DFT results

We ran r2SCAN meta-GGA on Cu2Be11Te12 in P3m1 and found that its ρ_calc is 5.24 g/cm³, its E_compound − E_competing phases is 56 meV per atom, its E_coh per atom is 3.43 eV atom⁻¹ and its density of states at the Fermi energy is 0.06 per eV per atom. We ran anisotropic Eliashberg theory in r²SCAN on CoBe4 in I4/m, no. 87 (spin-orbit: if heavy) and found that its anisotropic Eliashberg Tc (r2SCAN, with any spin-orbit correction) is 1.9 K.